{"compound": "LaCr3O6", "space_group": "Pnma", "method": "r2SCAN+U", "ρ_calc [g/cm³]": 5.79, "decomposition energy (negative if stable) [meV atom⁻¹]": 53}